Mo2GaC MAX phase (#194), Zn-on-Ga substitution, 1 in 8 | AM05 (remark: doubtful: it includes the strain energy of another functional's geometry) | substitutional energy: 0.42 eV
tantalum nickel germanide TaNiGe (#62), (0 0 1) face, 3.6 Å film | DFT (r2SCAN) | ⟨dNN⟩: 2.415 angstrom | extent of the slab's atomic coordinates along the surface normal: 2.411 angstrom | separation of the closest pair of atoms: 2.310 angstrom
In3Sn5 intermetallic (#47) | rev-vdW-DF2 | electronic density of states near the Fermi level (within about 0.4 eV): 0.525 states/eV per atom
osmium boride Os2B3 (#194), Ag-on-Os substitution, 1 in 16 | r2SCAN+SOC | electronic density of states near the Fermi level (within about 0.4 eV): 0.182 states/eV per atom
MnNi2Al4 (R-3m), Cu substituting for Ni, 1 in 8 | DFT (PBEsol) | substitutional energy: 0.79 eV
Sc2SbTe (#194), (11-20) face, 6.1 Å film | DFT (r2SCAN) | work function Φ: 3.86 eV
cadmium mercury telluride Cd2HgTe3 (#5), vanadium-on-Cd substitution, 5.56% V | DFT (PBEsol) | net spin magnetisation per cell: 3 Bohr magnetons | maximum local spin moment: 2.527 Bohr magnetons
yttrium nickel selenide Y5NiSe4 (#87) | DFT (PBEsol) | electronic density of states near the Fermi level (within about 0.2 eV): 0.660 states/eV per atom | Hill shear modulus: 42.60 GPa | Young's modulus (Voigt–Reuss–Hill average): 108.5 GPa | elastic tensor component C11: 158.4 GPa | elastic tensor component C12: 50.44 GPa | elastic tensor component C13: 29.91 GPa
Zn3Se2Te (#9), (0 1 0) face, 6.1 Å film | HSE12 | calculated energy band gap: 3.18 eV
Y2SiS (I41/amd), Cl substituting for S, 25% Cl | DFT (PBEsol) | electronic density of states near the Fermi level (within about 0.4 eV): 0.216 states/eV per atom
ScAuIn intermetallic (#194), (10-10) face, 12.4 Å film | DFT (PBEsol) | surface energy σ: 1.41 J/m²
xifengite (Fe5Si3), Au-on-Si substitution, 1 in 12 | MS-PBEl | electronic density of states near the Fermi level (within about 0.4 eV): 0.553 states/eV per atom | spin polarisation in the vicinity of the Fermi level: -43.58 % | net spin magnetisation per cell: 38.82 Bohr magnetons | maximum local spin moment: 2.779 Bohr magnetons